Simulation summary

beta-gallium sesquioxide, Hf$_{\mathrm{Ga}}$–Cl$_{\mathrm{O}}$ by PBE0 => complex binding energy (Cl$_{\mathrm{O}}$ (q = +1) + Hf$_{\mathrm{Ga}}$ (q = +1) ⇌ (Cl$_{\mathrm{O}}$-Hf$_{\mathrm{Ga}}$) (q = +2), positive means attraction) -0.89 eV
Sr3WN4 in Pmn21, interstitial Sr, in the growth that favours it most by r²SCAN with HSE06 band edges (remark: further charges may be stable) => formation energy at the VBM for charge state +2 -1.48 eV, formation energy at the VBM for charge state +1 0.90 eV, formation energy at the VBM for charge state 0 3.26 eV
Sb2S6O21 in P-1, (001) surface, ending in O over O and S by r²SCAN+rVV10 => surface energy γ 0.18 J/m^2
orthorhombic NiVSi in Pnma, (001) face, V termination above Si by r²SCAN => mean of the two principal surface stresses (tension positive) 2.1 N/m
ZnGe$_{0.875}$Si$_{0.125}$P$_{2}$ in I-42d, substitutionally disordered alloy by HSE06 => calculated band gap with SOC 1.89 eV, calculated lowest direct bandgap 2.03 eV, calculated E$_{g}$ bowing factor 0.08 eV
YZnGe in P63/mmc, (10-10) surface, ending in half a plane of Y over ZnGe by r²SCAN => WF 3.19 eV
SrGeO3 in P-1, N on O's site, site 2i at 0.31 0.63 0.67, in the growth that favours it most by r²SCAN with HSE06 band edges => formation energy (E$_{F}$ = E$_{g}$/2) 2.43 eV
Na2ZnV2O7 in P-421m, (101) surface, ending in O (out of 3 O) over Na, 2 O (out of 3 O) and V, from the bulk band edges by HSE06 => ionization energy 8.09 eV